[ωB97M-V//ωB97X-D3(BJ)] the gas-phase dissociative electron attachment e⁻ + RuF(CO)2 → Ru(CO)2⁻ + F (remark: not checked against measurements): thermochemical threshold energy at 0 K = 3.68 eV
[PBE0-D3(BJ)//ωB97X-D3(BJ)] gas-phase dissociative electron attachment e⁻ + chd → C6H7 (SMILES [CH]1C=CC=CC1) + H⁻, parent molecule: 1,3-cyclohexadiene (remark: not checked against measurements): thermochemical threshold energy at 0 K = 2.38 eV
[PBE0-D3(BJ)//ωB97X-D3(BJ)] gas-phase dissociative electron attachment e⁻ + NiCp(allyl) → NiCp + allyl⁻ (remark: not checked against measurements): thermochemical threshold energy at 0 K = 2.48 eV
[B2GP-PLYP-D3(BJ)//ωB97X-D3(BJ)] the gas-phase dissociative ionization e⁻ + Ni(CO)3(CNMe) → Ni(CO)3⁺ + CNMe + 2 e⁻, CNMe: methyl isocyanide (remark: not checked against measurements; the double hybrid and the other functionals disagree): thermochemical threshold energy at 0 K = 11.43 eV
[ωB97M-V//ωB97X-D3(BJ)] the gas-phase dissociative electron attachment e⁻ + InH(OiPr) → In(OiPr)⁻ + H (remark: not checked against measurements): thermochemical threshold energy at 0 K = 0.73 eV
[PBE0-D3(BJ)//ωB97X-D3(BJ)] gas-phase ion-pair formation e⁻ + InEtCl → InEt⁺ + Cl⁻ + e⁻ (remark: not checked against measurements): thermochemical threshold energy at 0 K = 6.28 eV
[r2SCAN-D4//ωB97X-D3(BJ)] gas-phase dissociative electron attachment e⁻ + SnMe3(SMe) → SnMe3 + SMe⁻ (remark: not checked against measurements): thermochemical threshold energy at 0 K = 1.23 eV
[r2SCAN-D4//ωB97X-D3(BJ)] SiF(OH)⁻ formation through loss of neutral OH in DEA to gaseous SiF(OH)2 (remark: not checked against measurements): thermochemical threshold energy at 0 K = 3.47 eV